unfunctionalized (10-10) face of ZnO in the wurtzite structure, surface Zn atom (bonded to 3 O, and to F of the adsorbate; level with the adsorbate-free surface's top heavy atom; Zn-O 1.89 to 2.02 Å, Zn-adsorbate F 2.07 Å) beside reacted HF (split into F (on Zn) and H (on O)), adsorbate coverage of 0.75 per nm² by PBEsol ΔSCF on r²SCAN+rVV10 geometries (remark: its lab check passed, but had no case like this; its calibration, in a metal, may not carry over; other products may be lower) -> BE(Zn 2p3/2) relative to E_vac of the surface prior to adsorption (single-line experimental calibration) 1026.30 eV